First-principles data

Task: estimate the r2SCAN+rVV10 result for FeNbSe3 (P21/m).
Answer: net magnetic moment μ 0.00 Bohr magnetons per atom

Q: What does DFT (PBEsol) give for the Pd-Ga compound PdGa5 (I4/mcm)?
A: The shear elastic modulus is 40 GPa and the elastic modulus is 105 GPa.

Task: estimate the r2SCAN meta-GGA result for the Mg-Ag compound MgAg5 (P-62m).
Answer: B0 93 GPa

Q: What does G0W0 from r2SCAN (with r2SCAN's spin-orbit coupling added) give for ZrGe2O6 (C2/c)?
A: The calculated minimum direct band gap (G0W0+SOC) is 7.08 eV and the calculated offset of the smallest direct gap above the band gap in G0W0 with SOC is 0.00 eV.